Calculated properties

compound & symmetry & method & remark & result \\
\hline
Ir$_{3}$Zn$_{2}$B$_{2}$ (iridium zinc boride) & #115 & r2SCAN meta-GGA & - & ΔH$_{f}$ -0.2 eV per atom \\
SrC$_{6}$ (strontium carbide) & #194 & r²SCAN+rVV10 & - & net spin moment 0.0 μB per atom \\
Si: silicon with 1 As and 1 B added, and 1 Si removed, in charge state +1, structure 96c257 & - & our DFT code (PBEsol) & - & E − E$_{start}$ -0.38 eV \\
4H-SiC crystal grown in hydrogen (10^−1 bar, 2200 °C, anion share 1) with Al incorporated at 10^20 cm⁻³ and then heat-treated at 1200 °C & - & VASP (PBEsol with hybrid band edges) & hydrogen from H2 or its compound with the anion, whichever gives it the lower chemical potential & decimal logarithm of the hole number density per cubic centimetre 17.61; acceptor level above the valence band maximum 0.354 eV; dopant supersaturation -0.288 eV \\